Calculations on the (11-20) surface of Hg3Zn2Te5 [R3m] (6.7 Å film) with N12 yield a computed band gap of 1.10 eV.
With HSE06, we obtain for a (10$\bar{1}$0)-oriented surface of scandium platinum telluride (Sc$_{6}$PtTe$_{2}$) [P$\bar{6}$2m] (13.4 Å film) a work function of 3.32 eV.
Calculations on the MgRb$_{2}$HF$_{3}$ (100) surface [Immm] (6.1 Å film) with HSE06 yield a distance between the film's outermost nuclei of 4.106 Å and a shortest distance between two atoms of 1.898 Å.
With PBEsol, we obtain for the Fe-Ni-Zn compound FeNiZn$_{2}$ [P4/mmm] a volume of 11.8 Å³/atom.
With r2SCAN, we obtain for the Ir-Ag compound Ir$_{4}$Ag$_{3}$ [Fmmm] a volume of 15.5 Å³/atom.
With HSE06, we obtain for a (110)-oriented surface of Au-In compound Au$_{5}$In$_{2}$ [C2/c] (9.6 Å film) a density of states within about 0.2 eV of the Fermi level of 0.262 states/eV per atom.
Calculations on the (001) surface of CaMnF6 [Fm-3m] (4.0 Å film) with PBEsol+U yield a magnetic moment of 0.38 μB/atom.
With MS0, we obtain for Ba2Mg3Si4 [C2/m] a density of states within about 0.4 eV of the Fermi level of 0.216 states/eV per atom.
With PBEsol, we obtain for a Sb$_\text{Sn}$ center (4-fold site) in Sr-Ag-Ga-Sn compound Sr$_{2}$Ag$_{4}$GaSn$_{3}$ [C222] (1 in 9) a density of states within about 0.4 eV of the Fermi level of 0.442 states/eV per atom.
With r2SCAN, we obtain for Te substituting for Sb (site 1 of 3) in In8P5Sb3 [P1] (1 in 6) (remark: doubtful) a substitution energy of 0.05 eV.
Calculations on a neutral Ge$_\text{Pt}$ center (site 2 of 5) in magnesium platinum germanide (Mg$_{3}$Pt$_{12}$Ge) [P4/mmm] (32-atom cell) with r2SCAN yield a mean outward shift of the defect site's first shell of neighbours of -0.040 Å and a largest shift of a host atom of 0.074 Å.
Calculations on a (10$\bar{1}$0)-oriented surface of cesium lanthanum silver iodide (Cs$_{2}$LaAgI$_{6}$) [P$\bar{3}$m1] (7.2 Å film) with r2SCAN yield an electron affinity of 2.21 eV.
With r2SCAN, we obtain for the β-cobalt pyroarsenate (110) surface (9.9 Å film) a surface energy of 0.46 J/m2.
With TASK, we obtain for a neutral Se$_\text{Br}$ center in a sheet of PtSe$_{2}$Br$_{2}$ (20-atom cell) (remark: doubtful) an electron affinity of 5.62 eV.
Calculations on a (101) film of Nb2Cu (about 8 Å thick, with Li for the outermost Cu) with r2SCAN yield a work function of 3.24 eV.
Calculations on the (100) surface of LuPb2 [I4/mmm] (7.7 Å film) with MS0 (remark: doubtful: it includes the strain energy of another functional's geometry) yield a surface energy of 0.88 J/m2.
With r2SCAN, we obtain for Mg3Hf2 [R-3m] a density of states within about 0.2 eV of the Fermi level of 0.466 states/eV per atom.
With r2SCAN, we obtain for a (0001)-oriented surface of Mn-Fe compound MnFe$_{3}$ [P6$_{3}$/mmc] (9.7 Å film) (remark: doubtful) a density of states within about 0.2 eV of the Fermi level of 0.578 states/eV per atom and a spin polarisation near the Fermi level of -59.28 %.
Calculations on the (100) surface of LaAu2GaSn [P4/nmm] (6.8 Å film) with optB88-vdW yield a density of states within about 0.2 eV of the Fermi level of 0.684 states/eV per atom.
With HSE06, we obtain for a (110)-oriented surface of Ba-Ag-Zn compound Ba$_{5}$AgZn$_{4}$ [P4/mmm] (11.3 Å film) a density of states within about 0.2 eV of the Fermi level of 0.875 states/eV per atom.
With PBEsol, we obtain for Fr2RbNbTe4 [I-42m] (remark: without LO-TO splitting) a highest zone-center phonon of 253 cm-1.
Calculations on the Ba-Au-Cu compound Ba$_{2}$AuCu [R3m] with HSE06 yield a density of states within about 0.2 eV of the Fermi level of 0.530 states/eV per atom and a mean Fermi velocity of 4.133 10⁵ m/s.
With PBEsol, we obtain for the (100) surface of FeRh2Ge [I4/mmm] (7.9 Å film) a work function of 4.79 eV.
With HSE12, we obtain for the Zn-In compound Zn$_{3}$In [Cmcm] a computed band gap of 0.00 eV.
Calculations on a neutral V$_\text{W}$ center in potassium tungsten sulfide (K$_{3}$WS$_{4}$) [I$\bar{4}$3m] (32-atom cell) with optB88-vdW (remark: doubtful: the average over energy may be far from the value at the Fermi level itself, and can even change the other way) yield a density of states within about 0.4 eV of the Fermi level of 0.414 states/eV per atom.
With LDA, we obtain for a Bi$_\text{S}$ center in Fe$_{3}$Sr$_{2}$O$_{3}$S$_{2}$ [Pbam] (1 in 8) a density of states within about 0.4 eV of the Fermi level of 0.641 states/eV per atom, a spin polarisation near the Fermi level of -52.20 %, a net spin moment of the cell of 43.59 μB and a largest spin moment on one atom of 3.261 μB.
With HSE06, we obtain for a (001)-oriented surface of Pt-Ni compound Pt$_{2}$Ni$_{5}$ [C2/m] (5.7 Å film) (remark: doubtful: the cells may be in different spin or electronic states, so their differences needn't come from the stated change) a density of states within about 0.2 eV of the Fermi level of 0.310 states/eV per atom, a spin polarisation near the Fermi level of -27.42 % and a largest spin moment on one atom of 1.168 μB.
With PBEsol+D3(BJ), we obtain for the lithium superoxide (001) surface [Pa$\bar{3}$] (9.6 Å film) (remark: doubtful: the gap is so narrow that the bands may be crossed or inverted) a computed smallest direct gap of 0.160 eV.
With HSE06, we obtain for an As$_\text{S}$ center (site 1 of 3) in lanthanum manganese gallium sulfide (La$_{3}$MnGaS$_{7}$) [P6$_{3}$] (1 in 14) (remark: not the ground state; doubtful: it includes the strain energy of another functional's geometry) a substitution energy of 3.23 eV.
With MGGAC, we obtain for a (010)-oriented surface of Pd-In compound Pd$_{7}$In$_{3}$ [C2/m] (8.2 Å film) a computed band gap of 0.00 eV.
Calculations on a (100) film of V-Mo compound V$_{3}$Mo (about 9 Å thick ({100} on the underlying cubic axes), with Ta for the outermost V) with PBEsol yield a mean distance to the nearest neighbour of 2.545 Å, a height between the outermost atoms of 7.709 Å and a distance from a replaced site to the nearest atom of the rest of the film of 2.509 Å.
Calculations on a (110)-oriented surface of Au-Ag-Al compound Au$_{2}$AgAl [P4/mmm] (4.4 Å film) with r2SCAN yield a work function of 4.52 eV.